NbN [P-6m2], point defect Fe(N) by r2SCAN -> q_Bader(Fe) -0.55 e, magnetic moment on the Fe atom 1.42 Bohr magnetons, relaxation volume 10.5 Å³, d_min(Fe-Nb) 2.34 Å, d_min(Fe-N) 2.92 Å
amorphous indium-zinc oxide (1:3 In:Zn), In atom (bonded to 6 O at 2.13 to 2.36 Å), defect-free, quenched sample 7 by HSE06 on r2SCAN geometries (remark: such values missed their lab check, which had only other elements; a learned potential made the glass) -> nuclear quadrupole interaction constant C_Q(¹¹⁵In) -108 MHz